When the (010) surface of Si3Ge2Sn (space group Imm2) (4.0 Å film, hydrogen-capped) is calculated with HSE06@PBE, the electron affinity is 2.88 eV.
When the (11$\bar{2}$0) WZ AlAs surface (8.0 Å film) is calculated with DFT-PBEsol, the electron affinity is 3.92 eV. In the lab, AlAs (zincblende, F-43m) shows an electron affinity of 3.5 eV (298 K).
We ran PBE+D3(BJ) on the (11-20) surface of Cd2ZnTe3 (space group P3m1) (4.5 Å film) and found that its electron affinity is 3.22 eV.
We ran DFT-PBE on the (10$\bar{1}$0) Pb$_{3}$STe$_{2}$ surface (space group P$\bar{3}$m1) (11.7 Å film) and found that its electron affinity is 4.15 eV.
We ran RPBE on the (11$\bar{2}$0) HgCdSe$_{2}$ surface (space group P3m1) (4.4 Å film) and found that its electron affinity is 3.85 eV.
We ran PBE0@PBE on the (010) MgZn$_{3}$O$_{4}$ surface (space group Cm) (4.9 Å film) and found that its electron affinity is 3.28 eV.
When the (010) surface of BaAg2SnSe4 (space group I222) (7.7 Å film) is calculated with DFT-PBE, the electron affinity is 4.09 eV.
When the (11$\bar{2}$0) InGaPAs surface (space group R3m) (10.3 Å film) is calculated with PBE+D4, the electron affinity is 4.13 eV.
When the (100) YSc$_{2}$In$_{3}$N$_{6}$ surface (space group C2/m) (20.9 Å film) is calculated with DFT-PBEsol, the electron affinity is 2.97 eV.
When a neutral Te vacancy in a sheet of SnPtTeSSe$_{2}$ (36-atom cell) is calculated with DFT-HSE06 (remark: doubtful), the electron affinity is 4.65 eV.
We ran DFT-PBEsol on the (111) face of cubic diamond (C) (12.3 Å film, hydrogen-capped) and found that its electron affinity is 0.80 eV.
When the (010) surface of RbAuBr3 (space group C2/m) (11.2 Å film) is calculated with HSE06@PBE, the electron affinity is 5.29 eV.
We ran WC on the (110) 3C-SiC surface (space group F$\bar{4}$3m) (6.2 Å film, hydrogen-capped) and found that its electron affinity is 2.76 eV.
When the (11$\bar{2}$0) Cs$_{2}$O surface (space group R$\bar{3}$m) (10.7 Å film) is calculated with DFT-r2SCAN, the electron affinity is 1.22 eV. In experiments on Cs2O (R-3m), the electron affinity is 0.6 eV (n-type).
We ran DFT-PBEsol on the (0001) layered hexagonal AlN surface (10.5 Å film) and found that its electron affinity is 1.97 eV. In the lab, AlN (P63mc) shows an electron affinity of 1.9 eV.
We ran DFT-PBEsol on the (010) NaLiH$_{4}$N$_{2}$ surface (space group Fdd2) (8.4 Å film) and found that its electron affinity is 1.69 eV.